Crystal & Space group & System & Functional & Remark & Energy of substitution [eV] \\
\hline
ScTiCu4Al2 & P4/mmm & silicon replacing aluminum (Si_{Al}) (14-fold site), 1/8 substitution & rMS-RPBEl & doubtful: it includes the strain energy of another functional's geometry & 0.52 \\
cubic perovskite SrFeO3 & - & magnesium replacing strontium (Mg_{Sr}), 1/7 substitution & r2SCAN+rVV10 & doubtful: it includes the strain energy of another functional's geometry & 3.07 \\
Ga2AlBP4 & P3m1 & sulfur replacing phosphorus (S_{P}) (next to 1 Al and 3 Ga), 1/16 substitution & r2SCAN & - & 0.37 \\
MnFeSi2 & Fm-3m & Re substituting for Mn, 1 in 8 & PBEsol & - & 1.09 \\
Y2InAlN4 & Pm & Pb substituting for Al, 1 in 4 & r2SCAN & - & 3.44 \\
BaLa3Ag4 & P4/mmm & magnesium replacing silver (Mg_{Ag}), 1/16 substitution & HSE06 & - & 0.33 \\
LaCoGa6 & P4/mmm & aluminum replacing gallium (Al_{Ga}) (next to 2 Co and 3 Ga), 1/24 substitution & HSE06 & - & -0.19 \\
GaP & - & molybdenum replacing gallium (Mo_{Ga}), 1/16 substitution & PBEsol & - & 2.44 \\
MnNi2Zn & Fm-3m & Au substituting for Ni, 1 in 16 & r2SCAN & - & 0.57 \\
hexagonal GeSb4Te7 & P-3m1 & sodium replacing antimony (Na_{Sb}) (site 2 of 2), 1/16 substitution & r2SCAN+rVV10 & doubtful & -0.98 \\
YSc2O4 & Cmcm & nitrogen replacing oxygen (N_{O}) (next to 2 Sc and 2 Y), 1/24 substitution & r2SCAN & - & 2.34 \\
CaNiCN & P4/nmm & oxygen replacing nitrogen (O_{N}), 1/8 substitution & r2SCAN & - & -1.99 \\
IrSn2 & Fm-3m & platinum replacing iridium (Pt_{Ir}), 1/8 substitution & MACE-MPA-0 (machine-learned potential) & - & -0.66 \\
MoSi7C8 & I-4m2 & bismuth replacing silicon (Bi_{Si}) (site 2 of 2), 1/14 substitution & HSE06 & - & 5.72 \\
Mn2CoAl & F-43m & mercury replacing aluminum (Hg_{Al}), 1/8 substitution & MACE-MPA-0+D3(BJ) (machine-learned potential) & - & 3.02 \\
WMoS2Te2 & P2_1/m & scandium replacing molybdenum (Sc_{Mo}), 1/4 substitution & rVV10 & - & -1.52 \\
WMo3Se5Te3 & Pm & iodine replacing tellurium (I_{Te}) (site 2 of 3), 1/6 substitution & vdW-DF2 & - & 0.79 \\
delafossite CuInO2 & - & nickel replacing indium (Ni_{In}), 1/7 substitution & HSE06 & doubtful: it includes the strain energy of another functional's geometry & 1.46 \\
Cu3AsSe4 & I-42m & Be substituting for Cu (site 1 of 2), 1 in 12 & HSE06 & doubtful: it includes the strain energy of another functional's geometry & -0.44 \\
AuCoS2 & P6_3/mmc & lead replacing cobalt (Pb_{Co}), 1/8 substitution & mBEEF & doubtful: it includes the strain energy of another functional's geometry & 3.29 \\
ScIrAu2 & P4/mmm & Ti substituting for Sc, 1 in 8 & SG4 & doubtful: it includes the strain energy of another functional's geometry & 1.11 \\
CaSnO3 & R-3 & Pt substituting for Sn, 1 in 8 & rev-vdW-DF2 & - & 3.06 \\
YAlN2 & P-4m2 & tin replacing aluminum (Sn_{Al}), 1/8 substitution & PBEsol & - & 2.95 \\
wurtzite CdS & P63mc & Ca substituting for Cd, 1 in 18 & PBEsol & - & -2.43 \\
Sr2Pd4Ge3Si & P-4m2 & Pt substituting for Pd (site 3 of 3), 1 in 16 & PBEsol & - & -0.43 \\
ZrTe & P-6m2 & chlorine replacing tellurium (Cl_{Te}), 1/18 substitution & SOGGA11 & doubtful: it includes the strain energy of another functional's geometry & 1.99 \\
V2MoAl & P4_2/mmc & chromium replacing molybdenum (Cr_{Mo}), 1/8 substitution & MACE-MPA-0 (machine-learned potential) & - & 0.10 \\
La3CoSn & Pm-3m & copper replacing cobalt (Cu_{Co}), 1/8 substitution & r2SCAN & doubtful: it includes the strain energy of another functional's geometry & 1.13 \\
V3RuRh4 & Amm2 & manganese replacing vanadium (Mn_{V}) (site 1 of 3), 1/12 substitution & r2SCAN+rVV10 & doubtful: it includes the strain energy of another functional's geometry & 0.06 \\
rhombohedral Al4C3 & - & rhodium replacing aluminum (Rh_{Al}) (4-fold site), 1/28 substitution & r2SCAN+D3(BJ) & - & 4.12 \\
V4Rh4Co & I4/mmm & copper replacing rhodium (Cu_{Rh}), 1/12 substitution & PET-OMat-S (machine-learned potential) & - & 0.76 \\
PdAu7 & Fm-3m & nickel replacing palladium (Ni_{Pd}), 1/4 substitution & optPBE-vdW & - & 0.73 \\